DFT results

InGa3NAs3 [Amm2] by DFT (r2SCAN) -> formation enthalpy -0.13 eV atom⁻¹
TiPt3S3Se5 [Pm] by r2SCAN+rVV10 (remark: doubtful: it includes the strain energy of another functional's geometry) -> formation enthalpy -0.66 eV atom⁻¹
SrSn₂Te₃ [P3̄m1, #164] by DFT (PBEsol) -> formation enthalpy -0.73 eV atom⁻¹
yttrium mononitride (YN) [P6₃/mmc, #194] by SevenNet-0 (machine-learned potential) -> formation enthalpy -1.65 eV atom⁻¹; vs measured: YN (fcc, Fm-3m): formation enthalpy = -71.5 kcal/mol (298 K)
Sr₃SiO [Imma, #74] by r2SCAN+D3(BJ) -> formation enthalpy -1.54 eV atom⁻¹
ZrPb₃O₈ [C222, #21] by hybrid DFT (HSE06) -> formation enthalpy -1.40 eV atom⁻¹
MoRu₃RhAl₃ [Amm2, #38] by rSCAN (remark: doubtful: it includes the strain energy of another functional's geometry) -> formation enthalpy -0.65 eV atom⁻¹
SrTa₂S₆ [P3̄1m, #162] by optB86b-vdW -> formation enthalpy -1.32 eV atom⁻¹